Calculated properties

We ran DFT-LDA on TaRbCs₂S₈ [I4̄2m] and found that its mean electron effective mass is 0.71 m_e.